First-principles data

When the product-side complex on the gas-phase silylation pathway from RhCl3 + Si2Cl6 to Rh(SiCl3)Cl2 + SiCl4 (singlet state) is calculated with ωB97X-D3(BJ), the d(Rh–Cl) of the additional bond between the reactants is 2.49 Å, the Mayer bond order for the additional inter-reactant Rh-Cl bond is 0.39 and the sum of Hirshfeld charges on the atoms of the first reactant is -0.23 e.